Simulation summary

Compound  Space group  Theory  Mean Bader effective charge QB of Pt [e]  Mean Bader effective charge QB of P [e]  Mean Bader effective charge QB of S [e]
PtPS  #60  r2SCAN+rVV10  0.02  0.49  -0.51